Computed values

At the HSE06 + SOC level, the gallium nitride/AlGaN (Al content 43.75%) heterojunction, pseudomorphic on GaN(0001) shows a ΔEc (Al₀.₄₃₇₅Ga₀.₅₆₂₅N relative to GaN) of 0.490 eV, a calculated band gap Eg of GaN of 3.22 eV and a calculated band gap Eg of Al₀.₄₃₇₅Ga₀.₅₆₂₅N of 4.00 eV.
According to HSE06 + SOC, In0.3125Ga0.6875As/In0.1875Al0.375Ga0.4375As on In0.125Al0.875As(001) has a ΔEc (In₀.₁₈₇₅Al₀.₃₇₅Ga₀.₄₃₇₅As relative to In₀.₃₁₂₅Ga₀.₆₈₇₅As) of 0.459 eV, a ΔEv (In₀.₃₁₂₅Ga₀.₆₈₇₅As relative to In₀.₁₈₇₅Al₀.₃₇₅Ga₀.₄₃₇₅As) of 0.258 eV, a calculated band gap Eg of In₀.₃₁₂₅Ga₀.₆₈₇₅As of 0.839 eV and a calculated band gap Eg of In₀.₁₈₇₅Al₀.₃₇₅Ga₀.₄₃₇₅As of 1.56 eV.
At the HSE06 + SOC level, the gallium antimonide/In₀.₄₃₇₅Ga₀.₅₆₂₅As₀.₇₅Sb₀.₂₅ heterojunction, pseudomorphic on GaSb(001) shows a ΔEc (In₀.₄₃₇₅Ga₀.₅₆₂₅As₀.₇₅Sb₀.₂₅ relative to GaSb) of -0.737 eV, a ΔEv (GaSb relative to In₀.₄₃₇₅Ga₀.₅₆₂₅As₀.₇₅Sb₀.₂₅) of 0.251 eV, a calculated band gap Eg of GaSb of 0.589 eV and a calculated band gap Eg of In₀.₄₃₇₅Ga₀.₅₆₂₅As₀.₇₅Sb₀.₂₅ of 0.103 eV.
According to HSE06 + SOC, CdTe/CdS0.125Te0.875 on CdTe(001) has a ΔEc (CdS₀.₁₂₅Te₀.₈₇₅ relative to CdTe) of -0.183 eV, a ΔEv (CdTe relative to CdS₀.₁₂₅Te₀.₈₇₅) of 0.0154 eV, a calculated band gap Eg of CdTe of 1.27 eV and a calculated band gap Eg of CdS₀.₁₂₅Te₀.₈₇₅ of 1.10 eV.
At the HSE06 + SOC level, the GaAsSb (Sb content 68.75%)/Al₀.₈₇₅Ga₀.₁₂₅As₀.₄₃₇₅Sb₀.₅₆₂₅ heterojunction, pseudomorphic on Al₀.₈₇₅Ga₀.₁₂₅As₀.₄₃₇₅Sb₀.₅₆₂₅(001) shows a ΔEc (Al₀.₈₇₅Ga₀.₁₂₅As₀.₄₃₇₅Sb₀.₅₆₂₅ relative to GaAs₀.₃₁₂₅Sb₀.₆₈₇₅) of 0.381 eV, a ΔEv (GaAs₀.₃₁₂₅Sb₀.₆₈₇₅ relative to Al₀.₈₇₅Ga₀.₁₂₅As₀.₄₃₇₅Sb₀.₅₆₂₅) of 0.503 eV, a calculated band gap Eg of GaAs₀.₃₁₂₅Sb₀.₆₈₇₅ of 0.620 eV and a calculated band gap Eg of Al₀.₈₇₅Ga₀.₁₂₅As₀.₄₃₇₅Sb₀.₅₆₂₅ of 1.50 eV.
At the HSE06 + SOC level, the gallium antimonide/In₀.₆₂₅Al₀.₁₈₇₅Ga₀.₁₈₇₅As₀.₁₂₅Sb₀.₈₇₅ heterojunction, pseudomorphic on GaSb(001) shows a ΔEc (In₀.₆₂₅Al₀.₁₈₇₅Ga₀.₁₈₇₅As₀.₁₂₅Sb₀.₈₇₅ relative to GaSb) of -0.110 eV, a ΔEv (GaSb relative to In₀.₆₂₅Al₀.₁₈₇₅Ga₀.₁₈₇₅As₀.₁₂₅Sb₀.₈₇₅) of -0.0449 eV, a calculated band gap Eg of GaSb of 0.589 eV and a calculated band gap Eg of In₀.₆₂₅Al₀.₁₈₇₅Ga₀.₁₈₇₅As₀.₁₂₅Sb₀.₈₇₅ of 0.434 eV.
At the HSE06 + SOC level, In0.0625Al0.8125Ga0.125As0.9375Sb0.0625/GaAs on In0.0625Al0.8125Ga0.125As0.9375Sb0.0625(001) shows a ΔEc (GaAs relative to In₀.₀₆₂₅Al₀.₈₁₂₅Ga₀.₁₂₅As₀.₉₃₇₅Sb₀.₀₆₂₅) of -0.317 eV, a ΔEv (In₀.₀₆₂₅Al₀.₈₁₂₅Ga₀.₁₂₅As₀.₉₃₇₅Sb₀.₀₆₂₅ relative to GaAs) of -0.412 eV, a calculated band gap Eg of In₀.₀₆₂₅Al₀.₈₁₂₅Ga₀.₁₂₅As₀.₉₃₇₅Sb₀.₀₆₂₅ of 1.86 eV and a calculated band gap Eg of GaAs of 1.13 eV.
According to HSE06 + SOC, the In₀.₁₈₇₅Al₀.₇₅Ga₀.₀₆₂₅As/AlGaAs (Al content 93.75%) heterojunction, pseudomorphic on GaAs(001) has a ΔEc (Al₀.₉₃₇₅Ga₀.₀₆₂₅As relative to In₀.₁₈₇₅Al₀.₇₅Ga₀.₀₆₂₅As) of -0.0561 eV, a ΔEv (In₀.₁₈₇₅Al₀.₇₅Ga₀.₀₆₂₅As relative to Al₀.₉₃₇₅Ga₀.₀₆₂₅As) of 0.184 eV, a calculated band gap Eg of In₀.₁₈₇₅Al₀.₇₅Ga₀.₀₆₂₅As of 1.84 eV and a calculated band gap Eg of Al₀.₉₃₇₅Ga₀.₀₆₂₅As of 1.97 eV.
At the HSE06 + SOC level, Al0.625Ga0.375P/In0.4375Ga0.5625As0.25P0.75 on GaAs0.5P0.5(001) shows a ΔEc (In₀.₄₃₇₅Ga₀.₅₆₂₅As₀.₂₅P₀.₇₅ relative to Al₀.₆₂₅Ga₀.₃₇₅P) of 0.207 eV, a ΔEv (Al₀.₆₂₅Ga₀.₃₇₅P relative to In₀.₄₃₇₅Ga₀.₅₆₂₅As₀.₂₅P₀.₇₅) of -0.561 eV, a calculated band gap Eg of Al₀.₆₂₅Ga₀.₃₇₅P of 2.06 eV and a calculated band gap Eg of In₀.₄₃₇₅Ga₀.₅₆₂₅As₀.₂₅P₀.₇₅ of 1.70 eV.
At the HSE06 + SOC level, the indium arsenide/In₀.₈₁₂₅Ga₀.₁₈₇₅As₀.₈₇₅P₀.₁₂₅ heterojunction, pseudomorphic on In₀.₈₁Al₀.₁₉As(001) shows a ΔEc (In₀.₈₁₂₅Ga₀.₁₈₇₅As₀.₈₇₅P₀.₁₂₅ relative to InAs) of 0.0761 eV, a ΔEv (InAs relative to In₀.₈₁₂₅Ga₀.₁₈₇₅As₀.₈₇₅P₀.₁₂₅) of 0.0816 eV, a calculated band gap Eg of InAs of 0.313 eV and a calculated band gap Eg of In₀.₈₁₂₅Ga₀.₁₈₇₅As₀.₈₇₅P₀.₁₂₅ of 0.470 eV.
At the a dielectric-dependent hybrid + SOC level, the K₀.₅Na₀.₅TaO₃/SrZr₀.₇₅Hf₀.₂₅O₃ heterojunction, pseudomorphic on Ca₀.₅Pb₀.₅HfO₃(001) (remark: this method failed a lab check: barrier for electrons) shows a ΔEc (SrZr₀.₇₅Hf₀.₂₅O₃ relative to K₀.₅Na₀.₅TaO₃) of 1.82 eV.
According to HSE06 + SOC, the ZnCdSe (Zn content 18.75%)/Hg₀.₁₈₇₅Zn₀.₀₆₂₅Cd₀.₃₁₂₅Mg₀.₄₃₇₅S₀.₇₅Se₀.₂₅ heterojunction, pseudomorphic on InP(001) has a ΔEc (Hg₀.₁₈₇₅Zn₀.₀₆₂₅Cd₀.₃₁₂₅Mg₀.₄₃₇₅S₀.₇₅Se₀.₂₅ relative to Zn₀.₁₈₇₅Cd₀.₈₁₂₅Se) of 0.265 eV, a ΔEv (Zn₀.₁₈₇₅Cd₀.₈₁₂₅Se relative to Hg₀.₁₈₇₅Zn₀.₀₆₂₅Cd₀.₃₁₂₅Mg₀.₄₃₇₅S₀.₇₅Se₀.₂₅) of 0.569 eV, a calculated band gap Eg of Zn₀.₁₈₇₅Cd₀.₈₁₂₅Se of 1.46 eV and a calculated band gap Eg of Hg₀.₁₈₇₅Zn₀.₀₆₂₅Cd₀.₃₁₂₅Mg₀.₄₃₇₅S₀.₇₅Se₀.₂₅ of 2.29 eV.
According to HSE06 + SOC, the InGaAs (In content 62.5%)/In₀.₁₂₅Al₀.₇₅Ga₀.₁₂₅As₀.₈₇₅P₀.₁₂₅ heterojunction, pseudomorphic on InP(001) has a ΔEc (In₀.₁₂₅Al₀.₇₅Ga₀.₁₂₅As₀.₈₇₅P₀.₁₂₅ relative to In₀.₆₂₅Ga₀.₃₇₅As) of 0.782 eV, a ΔEv (In₀.₆₂₅Ga₀.₃₇₅As relative to In₀.₁₂₅Al₀.₇₅Ga₀.₁₂₅As₀.₈₇₅P₀.₁₂₅) of 0.298 eV, a calculated band gap Eg of In₀.₆₂₅Ga₀.₃₇₅As of 0.536 eV and a calculated band gap Eg of In₀.₁₂₅Al₀.₇₅Ga₀.₁₂₅As₀.₈₇₅P₀.₁₂₅ of 1.62 eV.
At the HSE06 + SOC level, the HgMgSe (Hg content 50%)/cadmium selenide heterojunction, pseudomorphic on ZnTe(001) shows a ΔEc (CdSe relative to Hg₀.₅Mg₀.₅Se) of 0.0568 eV, a ΔEv (Hg₀.₅Mg₀.₅Se relative to CdSe) of -0.0490 eV, a calculated band gap Eg of Hg₀.₅Mg₀.₅Se of 1.37 eV and a calculated band gap Eg of CdSe of 1.38 eV.
At the HSE06 + SOC level, the In₀.₆₈₇₅Al₀.₁₈₇₅Ga₀.₁₂₅As₀.₆₈₇₅P₀.₃₁₂₅/indium phosphide heterojunction, pseudomorphic on InP(001) shows a ΔEc (InP relative to In₀.₆₈₇₅Al₀.₁₈₇₅Ga₀.₁₂₅As₀.₆₈₇₅P₀.₃₁₂₅) of 0.0563 eV, a ΔEv (In₀.₆₈₇₅Al₀.₁₈₇₅Ga₀.₁₂₅As₀.₆₈₇₅P₀.₃₁₂₅ relative to InP) of 0.233 eV, a calculated band gap Eg of In₀.₆₈₇₅Al₀.₁₈₇₅Ga₀.₁₂₅As₀.₆₈₇₅P₀.₃₁₂₅ of 1.09 eV and a calculated band gap Eg of InP of 1.38 eV.
According to HSE06 + SOC, InP/MgS on In0.25Ga0.75As(110) (remark: this method failed a lab check: barrier for electrons) has a ΔEc (MgS relative to InP) of 0.745 eV.
According to HSE06 + SOC, the InAsP (P content 12.5%)/InAsP (P content 25%) heterojunction, pseudomorphic on GaSb(001) has a ΔEc (InAs₀.₇₅P₀.₂₅ relative to InAs₀.₈₇₅P₀.₁₂₅) of 0.0619 eV, a ΔEv (InAs₀.₈₇₅P₀.₁₂₅ relative to InAs₀.₇₅P₀.₂₅) of 0.0293 eV, a calculated band gap Eg of InAs₀.₈₇₅P₀.₁₂₅ of 0.344 eV and a calculated band gap Eg of InAs₀.₇₅P₀.₂₅ of 0.435 eV.
According to HSE06 + SOC, the InGaP (In content 12.5%)/Al₀.₄₃₇₅Ga₀.₅₆₂₅As₀.₆₂₅P₀.₃₇₅ heterojunction, pseudomorphic on GaP(001) has a ΔEc (Al₀.₄₃₇₅Ga₀.₅₆₂₅As₀.₆₂₅P₀.₃₇₅ relative to In₀.₁₂₅Ga₀.₈₇₅P) of -0.182 eV, a ΔEv (In₀.₁₂₅Ga₀.₈₇₅P relative to Al₀.₄₃₇₅Ga₀.₅₆₂₅As₀.₆₂₅P₀.₃₇₅) of -0.167 eV, a calculated band gap Eg of In₀.₁₂₅Ga₀.₈₇₅P of 2.11 eV and a calculated band gap Eg of Al₀.₄₃₇₅Ga₀.₅₆₂₅As₀.₆₂₅P₀.₃₇₅ of 1.76 eV.
According to HSE06 + SOC, the CdSSe (Se content 31.25%)/Hg₀.₃₇₅Cd₀.₆₂₅S₀.₆₈₇₅Se₀.₃₁₂₅ heterojunction, pseudomorphic on InP(001) has a ΔEc (Hg₀.₃₇₅Cd₀.₆₂₅S₀.₆₈₇₅Se₀.₃₁₂₅ relative to CdS₀.₆₈₇₅Se₀.₃₁₂₅) of -0.470 eV, a ΔEv (CdS₀.₆₈₇₅Se₀.₃₁₂₅ relative to Hg₀.₃₇₅Cd₀.₆₂₅S₀.₆₈₇₅Se₀.₃₁₂₅) of -0.219 eV, a calculated band gap Eg of CdS₀.₆₈₇₅Se₀.₃₁₂₅ of 1.79 eV and a calculated band gap Eg of Hg₀.₃₇₅Cd₀.₆₂₅S₀.₆₈₇₅Se₀.₃₁₂₅ of 1.10 eV.
At the HSE06 + SOC level, the AlAsP (P content 62.5%)/AlAsP (P content 6.25%) heterojunction, pseudomorphic on GaAs(001) shows a ΔEc (AlAs₀.₉₃₇₅P₀.₀₆₂₅ relative to AlAs₀.₃₇₅P₀.₆₂₅) of 0.264 eV, a ΔEv (AlAs₀.₃₇₅P₀.₆₂₅ relative to AlAs₀.₉₃₇₅P₀.₀₆₂₅) of -0.173 eV, a calculated band gap Eg of AlAs₀.₃₇₅P₀.₆₂₅ of 1.90 eV and a calculated band gap Eg of AlAs₀.₉₃₇₅P₀.₀₆₂₅ of 1.99 eV.
According to HSE06 + SOC, the GaAsP (P content 87.5%)/AlGaAs (Al content 43.75%) heterojunction, pseudomorphic on GaAs(001) has a ΔEc (Al₀.₄₃₇₅Ga₀.₅₆₂₅As relative to GaAs₀.₁₂₅P₀.₈₇₅) of 0.287 eV, a ΔEv (GaAs₀.₁₂₅P₀.₈₇₅ relative to Al₀.₄₃₇₅Ga₀.₅₆₂₅As) of 0.0142 eV, a calculated band gap Eg of GaAs₀.₁₂₅P₀.₈₇₅ of 1.61 eV and a calculated band gap Eg of Al₀.₄₃₇₅Ga₀.₅₆₂₅As of 1.92 eV.
According to HSE06 + SOC, Ge/Si0.1875Ge0.8125 on Si0.1875Ge0.8125(001) has a ΔEc (Si₀.₁₈₇₅Ge₀.₈₁₂₅ relative to Ge) of 0.0233 eV, a ΔEv (Ge relative to Si₀.₁₈₇₅Ge₀.₈₁₂₅) of 0.193 eV, a calculated band gap Eg of Ge of 0.710 eV and a calculated band gap Eg of Si₀.₁₈₇₅Ge₀.₈₁₂₅ of 0.926 eV.
At the a dielectric-dependent hybrid + SOC level, the strontium stannate/yttrium scandate heterojunction, pseudomorphic on YScO₃(001) (remark: this method failed a lab check: barrier for electrons) shows a ΔEc (YScO₃ relative to SrSnO₃) of 3.03 eV.
At the HSE06 + SOC level, the AlGaN (Al content 31.25%)/AlGaN (Al content 25%) heterojunction, pseudomorphic on GaN(0001) shows a ΔEc (Al₀.₂₅Ga₀.₇₅N relative to Al₀.₃₁₂₅Ga₀.₆₈₇₅N) of -0.0729 eV, a calculated band gap Eg of Al₀.₃₁₂₅Ga₀.₆₈₇₅N of 3.80 eV and a calculated band gap Eg of Al₀.₂₅Ga₀.₇₅N of 3.68 eV.
At the HSE06 + SOC level, InAs0.1875Sb0.8125/In0.875Al0.125Sb on InP0.125Sb0.875(001) (remark: a layer has next to no gap) shows a ΔEc (In₀.₈₇₅Al₀.₁₂₅Sb relative to InAs₀.₁₈₇₅Sb₀.₈₁₂₅) of 0.370 eV, a ΔEv (InAs₀.₁₈₇₅Sb₀.₈₁₂₅ relative to In₀.₈₇₅Al₀.₁₂₅Sb) of -0.0364 eV, a calculated band gap Eg of InAs₀.₁₈₇₅Sb₀.₈₁₂₅ of -0.0218 eV and a calculated band gap Eg of In₀.₈₇₅Al₀.₁₂₅Sb of 0.312 eV.
According to a dielectric-dependent hybrid + SOC, the barium titanate/barium stannate heterojunction, pseudomorphic on PrScO₃(001) (remark: this method failed a lab check: barrier for electrons) has a ΔEc (BaSnO₃ relative to BaTiO₃) of -0.483 eV.
At the HSE06 + SOC level, the Si₀.₄₆₈₇₅Ge₀.₄₃₇₅Sn₀.₀₉₃₇₅/SiGe (Ge content 28.125%) heterojunction, pseudomorphic on Si₀.₈₇₅Sn₀.₁₂₅(001) shows a ΔEc (Si₀.₇₁₈₇₅Ge₀.₂₈₁₂₅ relative to Si₀.₄₆₈₇₅Ge₀.₄₃₇₅Sn₀.₀₉₃₇₅) of -0.279 eV, a ΔEv (Si₀.₄₆₈₇₅Ge₀.₄₃₇₅Sn₀.₀₉₃₇₅ relative to Si₀.₇₁₈₇₅Ge₀.₂₈₁₂₅) of 0.330 eV, a calculated band gap Eg of Si₀.₄₆₈₇₅Ge₀.₄₃₇₅Sn₀.₀₉₃₇₅ of 0.753 eV and a calculated band gap Eg of Si₀.₇₁₈₇₅Ge₀.₂₈₁₂₅ of 0.803 eV.
According to HSE06 + SOC, the ZnCdTe (Zn content 31.25%)/Hg₀.₁₂₅Zn₀.₃₁₂₅Cd₀.₅Mg₀.₀₆₂₅Te heterojunction, pseudomorphic on Zn₀.₃₇₅Cd₀.₆₂₅Te(001) has a ΔEc (Hg₀.₁₂₅Zn₀.₃₁₂₅Cd₀.₅Mg₀.₀₆₂₅Te relative to Zn₀.₃₁₂₅Cd₀.₆₈₇₅Te) of -0.110 eV, a ΔEv (Zn₀.₃₁₂₅Cd₀.₆₈₇₅Te relative to Hg₀.₁₂₅Zn₀.₃₁₂₅Cd₀.₅Mg₀.₀₆₂₅Te) of -0.0236 eV, a calculated band gap Eg of Zn₀.₃₁₂₅Cd₀.₆₈₇₅Te of 1.40 eV and a calculated band gap Eg of Hg₀.₁₂₅Zn₀.₃₁₂₅Cd₀.₅Mg₀.₀₆₂₅Te of 1.27 eV.
At the HSE06 + SOC level, the In₀.₄₃₇₅Al₀.₅₆₂₅As₀.₇₅P₀.₂₅/In₀.₀₆₂₅Ga₀.₉₃₇₅As₀.₈₇₅P₀.₁₂₅ heterojunction, pseudomorphic on In₀.₄₃₇₅Al₀.₅₆₂₅As₀.₇₅P₀.₂₅(110) shows a ΔEc (In₀.₀₆₂₅Ga₀.₉₃₇₅As₀.₈₇₅P₀.₁₂₅ relative to In₀.₄₃₇₅Al₀.₅₆₂₅As₀.₇₅P₀.₂₅) of -0.550 eV, a ΔEv (In₀.₄₃₇₅Al₀.₅₆₂₅As₀.₇₅P₀.₂₅ relative to In₀.₀₆₂₅Ga₀.₉₃₇₅As₀.₈₇₅P₀.₁₂₅) of -0.432 eV, a calculated band gap Eg of In₀.₄₃₇₅Al₀.₅₆₂₅As₀.₇₅P₀.₂₅ of 1.83 eV and a calculated band gap Eg of In₀.₀₆₂₅Ga₀.₉₃₇₅As₀.₈₇₅P₀.₁₂₅ of 0.843 eV.
At the HSE06 + SOC level, In0.375Ga0.625As/GaAs on In0.375Ga0.625As(001) shows a ΔEc (GaAs relative to In₀.₃₇₅Ga₀.₆₂₅As) of 0.237 eV, a ΔEv (In₀.₃₇₅Ga₀.₆₂₅As relative to GaAs) of -0.0995 eV, a calculated band gap Eg of In₀.₃₇₅Ga₀.₆₂₅As of 0.743 eV and a calculated band gap Eg of GaAs of 0.880 eV.
According to HSE06 + SOC, Al0.1875Ga0.8125N/AlN on Al0.1875Ga0.8125N(0001) has a ΔEc (AlN relative to Al₀.₁₈₇₅Ga₀.₈₁₂₅N) of 1.14 eV, a calculated band gap Eg of Al₀.₁₈₇₅Ga₀.₈₁₂₅N of 3.60 eV and a calculated band gap Eg of AlN of 5.18 eV.
At the HSE06 + SOC level, the InAsP (P content 81.25%)/In₀.₈₇₅Ga₀.₁₂₅As₀.₆₈₇₅P₀.₃₁₂₅ heterojunction, pseudomorphic on InP(001) shows a ΔEc (In₀.₈₇₅Ga₀.₁₂₅As₀.₆₈₇₅P₀.₃₁₂₅ relative to InAs₀.₁₈₇₅P₀.₈₁₂₅) of -0.226 eV, a ΔEv (InAs₀.₁₈₇₅P₀.₈₁₂₅ relative to In₀.₈₇₅Ga₀.₁₂₅As₀.₆₈₇₅P₀.₃₁₂₅) of -0.272 eV, a calculated band gap Eg of InAs₀.₁₈₇₅P₀.₈₁₂₅ of 1.17 eV and a calculated band gap Eg of In₀.₈₇₅Ga₀.₁₂₅As₀.₆₈₇₅P₀.₃₁₂₅ of 0.668 eV.